Calculated properties

hybrid DFT (HSE06) predicts that the O self-interstitial neighboring a S atom occupying an O lattice site in beta-Ga2O3 [C2/m] has an Eb (energy released on pairing) for S_{O} (q = 0) + O_{i} (q = 0) ⇌ (S_{O}–O_{i}) (q = 0) of 1.45 eV and an Eb (energy released on pairing) for S_{O} (q = 0) + O_{i} (q = -2) ⇌ (S_{O}–O_{i}) (q = -2) of -0.19 eV.
hybrid DFT (HSE06) gives interstitial H neighboring a W atom occupying a Mo lattice site in 2H-MoS2 an Eb (energy released on pairing) for W_{Mo} (q = 0) + H_{i} (q = +1) ⇌ (W_{Mo}–H_{i}) (q = +1) of -0.05 eV, an Eb (energy released on pairing) for W_{Mo} (q = 0) + H_{i} (q = 0) ⇌ (W_{Mo}–H_{i}) (q = 0) of -0.03 eV and an Eb (energy released on pairing) for W_{Mo} (q = 0) + H_{i} (q = -1) ⇌ (W_{Mo}–H_{i}) (q = -1) of -0.04 eV.